Simulation summary

Formula & Space group & Method & Remark & Formation energy per atom [eV atom⁻¹] \\
\hline
W3VSe8 & Imm2 & r2SCAN+rVV10 & doubtful: it includes the strain energy of another functional's geometry & -0.64 \\
SnNiIr2 & P4/mmm & HSE06 & - & -0.09 \\
Au2Cr & I4/mmm & HSE06 & - & -0.12 \\
In2CuAu2Co & P3m1 & PET-OMat-S (machine-learned potential) & - & 0.06 \\
MoMn5Si2 & P-4m2 & PBEsol & - & -0.29 \\
B6NAs5 & Pmm2 & r2SCAN & - & -0.03 \\
HfZr2N & Cmmm & RPA@r2SCAN & - & -0.94 \\
Au4Nb & R-3m & RPA@r2SCAN & - & -0.02 \\
C52H46O4 & P-1 & r2SCAN+rVV10 & doubtful: the cell isn't fully relaxed & -0.08 \\
NbGaF3 & Pm-3m & HSE06 & - & -1.54 \\
Zn4Pb3S7 & Cm & PET-OMAD-S (machine-learned potential) & - & -0.57 \\
Ga2In2S5Se & C2 & r2SCAN & - & -0.64 \\
PdLaSb2 & P4/nmm & r2SCAN & - & -0.99 \\
Mo2VPb2Se10 & P-3m1 & rVV10 & - & -0.20 \\
AlGaO3 & C2/c & r2SCAN & - & -2.74 \\
Pt2NbGe2 & I4/mmm & vdW-DF2 & - & 0.13 \\
InHg2AgS4 & Pmn21 & PBEsol & - & -0.32 \\
Ga4As3Bi & P-43m & r2SCAN & - & -0.29 \\
Ti2Ga3 & Cmcm & SevenNet-0 (machine-learned potential) & - & -0.36 \\
Mg6GeO8 & Fm-3m & PBEsol & - & -2.60 \\
Zr2SrBaO6 & R3m & BEEF-vdW & - & -3.37 \\
ZrPt2Ge3 & I4/mmm & PBEsol & - & -0.55 \\
Sr4ZnCdSn4O2S12 & P-4 & PBEsol & - & -1.23 \\
TaSrBr7 & P21/m & r2SCAN+rVV10 & doubtful: it includes the strain energy of another functional's geometry & -1.61 \\